First-principles data

## ZrO$_{2}$($\bar{1}$11) (monoclinic phase, bare surface), etch step *ZrBr + HBr(g) → *ZrBr-Br + H (on 1 O) (HBr splitting its H-Br bond; once the site has reacted with 1 HBr), 1.33 nm² cell
rev-vdW-DF2//r2SCAN+rVV10 results
remark: not checked against measurements; a barrierless path may exist; a higher saddle may lie on the way; the saddle covers only a later part of the step
activation barrier from an intermediate: 0.34 eV
apparent activation barrier relative to the separated reactants: -0.37 eV

## O-deficient, Sc-doped monoclinic ZrO$_{2}$ (P21/c), 6.25% of cation sites holding Sc and 1.56% of O sites empty for charge neutrality, clamped to the polar phase's (001) plane at -3% biaxial strain, in its own lowest orientation, one quasi-random Zr30Sc2O63 cell
DFT-r2SCAN results
remark: not checked against measurements
shortest edge length of the pseudo-cubic unit cell: 4.919 Å
intermediate axis length of the pseudocubic unit cell: 5.118 Å
largest of the three pseudocubic cell lengths: 5.447 Å

## amorphous Al2O3 with 7.2 OH per nm², surface Al atom (bonded to 4 O; 3.0 Å below the adsorbate-free surface's top heavy atom) beside reacted W(NtBu)2(NMe2)2 (turned into C12H31N4W (with H from the slab, on O)), coverage 0.45 per nm²
r2SCAN ΔSCF on r2SCAN+rVV10 geometries results
remark: its lab check passed, but had no case like this; one small patch, and a learned potential made the glass; the surface is metastable, as it has a lower form; other products may be lower
XPS chemical shift of Al 2p3/2 from the substrate component: 0.14 eV
Al 2p3/2 XPS shift due to initial-state effects, measured from the substrate's own peak: 0.03 eV
final-state contribution to the Al 2p3/2 core-level shift relative to the substrate peak: 0.11 eV

## Si(100)-(2×1) surface with every surface dimer terminated by one H per atom, etch step (*Si)2(*SiH)SiH + HF(g) + HF(g) → (*Si)2(*SiH)SiF + HF(g) + H2(g) (HF replacing H, with a second HF as the proton's relay), 1.18 nm² cell
r2SCAN+rVV10 results
remark: not checked against measurements
pre-reaction coadsorption energy of both molecules, negative when bound: -0.58 eV
overall reaction energy, separated reactants to separated products: -1.02 eV
reaction energy from the separated reactants to the adsorbed products, before desorption: -1.45 eV
energy required to desorb both product molecules into the gas phase: 0.42 eV

## one Bi atom on free-standing monolayer GaSe with one Se vacancy in the upper face
r2SCAN+rVV10 results
remark: this method missed its lab check; may not be converged
binding energy at the most stable site, relative to the free atom (positive = bound): 2.86 eV
energy at the top of the pass-through barrier, relative to the atom far from the sheet: 1.07 eV
most favourable site energy per Bi atom relative to bulk Bi: -0.31 eV
E$_{TS}$ for penetration vs. bulk Bi: 3.62 eV
energy relative to an adatom on the pristine sheet at its deepest site: -2.63 eV
energy at the through-sheet saddle point with respect to an adatom on the defect-free sheet: 1.30 eV

## anatase titanium dioxide, Cu-on-Ti substitution (Cu$_\text{Ti}$), charge +1, spin 2, about Cs symmetry, nucleus: O with 2 Ti at 1.92 Å and 1 Cu at 1.96 Å, 1.96 Å from the atom with the most spin
DFT-HSE06 results
remark: a lower, rearranged state exists; the sign means little, as η is near 1
¹⁷O NQCC: -4.33 MHz
asymmetry of the EFG tensor: 0.93

## freestanding ZrO$_{2}$ membrane with (101) faces and 6 cation layers, derived from the tetragonal P42/nmc polymorph, indexed on a 3.6 × 3.6 × 5.2 Å cell, bare, doped with 2 Gd for Zr and 1 O vacancy per 45 Å² cell, dopants in the outermost cation layer
PBEsol on r2SCAN+rVV10 geometries results
remark: the same calculation in r2SCAN+rVV10 missed its lab check; the doped film is only metastable with the dopants in the middle
segregation energy E$_{seg}$ relative to the centre of the film (negative if favourable): -0.494 eV per Gd

## gaseous TeF2⁻, doublet, anion of: tellurium difluoride
ωB97X-D3(BJ) results
vibrational wavenumber in the harmonic approximation (mode 1 out of 4, lowest first): 71 1/cm
vibrational wavenumber in the harmonic approximation (mode 2 out of 4, lowest first): 190 1/cm
vibrational wavenumber in the harmonic approximation (mode 3 out of 4, lowest first): 392 1/cm
vibrational wavenumber in the harmonic approximation (mode 4 out of 4, lowest first): 432 1/cm

## amorphous oxide with a metal composition of In:Ga:Zn = 3:2:1, Ga atom (bonded to 5 O at 1.85 to 2.07 Å), defect-free, quenched sample 2
DFT-r2SCAN results
remark: such values missed their lab check; a learned potential made the glass
⁷¹Ga quadrupolar coupling constant C_Q: 11.1 MHz
asymmetry η$_{Q}$ of the quadrupole coupling tensor: 0.65

## gaseous SiHBr2I, name: dibromoiodosilane
PBE0-D3(BJ)//ωB97X-D3(BJ) results
IP_vert: 9.73 eV
adiabatic ionization energy (AIE): 9.54 eV

## RhF(NH$_{2}$)⁺ formation from gas-phase RhF$_{2}$(NH$_{2}$) (e⁻ + RhF$_{2}$(NH$_{2}$) → RhF(NH$_{2}$)⁺ + F + 2e⁻)
r2SCAN-D4//ωB97X-D3(BJ) results
remark: not checked against measurements; a ground state's spin is unsure
E$_{th}$ (thermochemical, 0 K): 12.68 eV

## Ne–As pair (neutral atoms, isolated), lowest electronic state found, head-on collision, by centre-of-mass energy
scalar-relativistic MP2 results
remark: not checked against measurements
closest-approach distance at 1000 eV: 0.4351 Å
closest-approach distance at 3000 eV: 0.2854 Å